Simulation summary

Q: What does HSEsol give for a B-tantalum pentoxide(001) slab (t_film = 13.4 Å)?
A: The VBM depth below vacuum is 9.55 eV.